Simulation summary

Formula & Space group & Method & Result \\
\hline
Mg$_6$NiAg$_2$ & P$\bar{6}$2m, No. 189 & DFT-r2SCAN & spectral extent of optical hyperbolicity 0.00 eV; ⟨ε$_2$^inter⟩ (800–2500 nm) 46 \\
C8H12BiCu2I5N4 & P-1 & r2SCAN+rVV10 & m$_e$* 3.50 mₑ \\
Rh5Ir4Zn & P4/mmm & DFT-r2SCAN & worst-axis resistivity scaling figure of merit ρ$_0$ × λ 10.2 ×10⁻¹⁶ Ω m² \\
SrMg2In2 & I4/mmm & DFT-r2SCAN & ⟨ε$_2$^inter⟩ (800–2500 nm) 16 \\